Q: What does DD-r2SCAN give for the vacancy-tin pair (V_O–Sn_In) in monoclinic IGZO in P2/m (ordered-cation model, In site coordinated by 6 O at 2.19 Å on average and O site by 3 In and 1 Zn at 2.12 Å on average, total magnetization 1 μB (q = +2) and 0 μB (q = +1)) (remark: one charge is never the lowest (negative U); the pair isn't bound at some charges; such values missed their lab check)?
A: The luminescence band width at 0 K for capture of an electron by the defect with charge +2 is 0.40 eV and the PL FWHM (0 K, hole capture, initial charge +1) is 0.46 eV.